When Zn3CoN (space group P4/mmm) is calculated with DFT-r2SCAN (remark: doubtful: the cell and its end members may not have kept one structure), the ΔE_mix vs. Pm3̄m Co₄N and Pm3̄m Zn₄N is -12.46 meV per atom. We ran r2SCAN+rVV10 on Zn₂Co₂N (space group P4/mmm, No. 123) (remark: doubtful: the cell and its end members may not have kept one structure) and found that its ΔE_mix vs. Pm3̄m Co₄N and Pm3̄m Zn₄N is -72.46 meV per atom.